formula  symmetry  theory  remark  energy of mixing from NbN and NbC in the P-6m2 structure [meV/atom]
Nb4CN3  Fmm2  rev-vdW-DF2  doubtful: it includes the strain energy of another functional's geometry  -34.06